First-principles data

r2SCAN gives orthorhombic Co12Ni9Te4 (Cmcm, orthorhombic) a ρ of 8.09 g/cm³, a ΔE vs. competing phases of 42 meV per atom, an E_coh per atom of 4.34 eV/atom and a D(EF) of 0.59 per eV per atom.

r²SCAN+rVV10 predicts that trigonal Sb2O3 (P-3m1, trigonal) has a ΔEf of -1.40 eV/atom. In experiments on Sb4O6 (phase not stated), the formation enthalpy is -344 kcal/mol (298 K).

r2SCAN gives orthorhombic CuPt2O3 (Cccm, orthorhombic) a ΔEf of -0.59 eV/atom.

the study of a defect (r²SCAN, against HSE06's band edges) gives Na on Cd's site in Cd4ZnO5 (R3m) a ΔEf of the defect at midgap under optimal growth conditions for its formation of 1.20 eV.

r²SCAN+U gives triclinic NaCa3CeV3O13 (P-1, triclinic) a theoretical bandgap energy of 2.36 eV.

r2SCAN gives a (111) slab of tetragonal Y2MgCu2 (P4/mbm, tetragonal) a surface energy per unit area of 1.20 J m⁻².

HSE06 predicts that triclinic Pb4O7 (P-1, triclinic) has a net magnetic moment μ of 0.00 μB/atom.

r²SCAN+rVV10 predicts that hexagonal Na2O2 (P-62m, hexagonal) has a ρ of 2.71 g/cm³, a ΔE vs. competing phases of -77 meV per atom and an E_coh per atom of 3.23 eV/atom. Measurements on Na2O2 (P-62m) find a density of 2.6 g/cm³ (hexagonal).

r2SCAN gives cubic Ca3ZnO4 (I-43m, cubic) a bulk modulus B0 of 127 GPa.

r²SCANh gives trigonal CuZn10InS12 (P31m, trigonal) a theoretical bandgap energy of 1.54 eV.

r²SCAN+rVV10 predicts that CuIn3P2Te2 (P-4m2) has a mean atomic volume of 27.6 Å^3/atom.

HSEsol predicts that triclinic Ba24Mo8O47S (P1, triclinic) has a ΔEf of -2.65 eV/atom.

r2SCAN predicts that the (20-1) surface of Li6TlPb8Cl24 (C2) (remark: perhaps lowered by a distortion) has a surface energy per unit area of 0.16 J m⁻².

r²SCAN+rVV10 predicts that a (001) slab of tetragonal BeAu2O4 (P4/nmm, tetragonal) has a semilocal IP of 8.30 eV and an EA (semi-local DFT) of 6.58 eV.

r2SCAN predicts that a (103) slab of tetragonal Pd2Cu8AgAu13 (P4mm, tetragonal) has a surface energy per unit area of 1.14 J m⁻².

r2SCAN gives tetragonal MnFe6Hg (P4/nmm, tetragonal) a ρ of 9.16 g/cm³, a ΔE vs. competing phases of 50 meV per atom, an E_coh per atom of 3.91 eV/atom and a D(EF) of 0.68 per eV per atom.